When the reaction SiH4* → SiH3* + H* on Ir(211) precovered with 1.6 acac per nm² (1.82 nm² cell, acac: acetylacetonate) is calculated with harmonic transition-state theory on rev-vdW-DF2 (remark: this method missed its lab check on clean surfaces' barriers; the layer rearranges into a lower form than its reference; it may split as it lands; the layer has a lower arrangement that the search missed; counts from the reactant's rearranged layer; the search may have missed a lower arrangement of the layer; the saddle is mainly another motion than the bond's breaking; further bonds break past the saddle), the lg(k_fwd/s⁻¹) at 200 °C is 6.8, the lg(k_fwd/s⁻¹) at 300 °C is 7.5 and the lg(k_fwd/s⁻¹) at 400 °C is 8.1.